Calculated properties

Calculations on orthorhombic NaMgVO$_4$ (No. 63) with HSE06 yield a theoretical minimum direct energy gap of 5.33 eV.
Calculations on orthorhombic KPbLaSe$_3$ (No. 63) with r2SCAN yield an E$_f$ of -1.58 eV/atom.
With r2SCAN, we obtain for Rb2Zr2O5 (C2/m) an electron density-of-states effective mass of 0.50 m0, an electron effective mass in the lightest direction of 0.49 m0, an electron effective mass in the heaviest direction of 0.53 m0, a CB to CB+1 separation ΔE at the CBM k-point of 0.78 eV, a density of states effective mass of holes m$_{dh}$ of 6.33 m0 and an effective hole mass m$_h$* along the direction of smallest mass of 1.74 m0.
Calculations on defect chalcopyrite cadmium indium telluride with r2SCAN+rVV10 yield a theoretical minimum direct energy gap of 1.34 eV. In the lab, it shows a smallest direct gap of 1.25 eV.